DFT results

Within DFT (PBEsol), Sc7V (P-6m2) is found to have a total magnetic moment per atom of 0.2 μB per atom.
Within DFT (PBE), Cs4HFBr2 (Cmmm) is found to have an average volume per atom of 38 A^3/atom.
A 2D slab of GeS2 (germanium disulphide) (uniaxial ΔL/L0 = +1.5% along the in-plane direction orthogonal to a shortest lattice vector) was studied in MACE-MPA-0 (machine-learned potential), where its elastic strain energy equals 1.619 meV per atom and its 2D uniaxial stress σ (positive in tension) equals 0.821 N/m.
Measurements on SrSe (Fm-3m) find a zone-centre TO phonon of 141 cm⁻¹. Within PET-OMat-S (machine-learned potential), rock-salt SrSe (Fm-3m) (remark: without LO-TO splitting) is found to have a maximum zone-center phonon frequency (no LO-TO splitting) of 126 1/cm.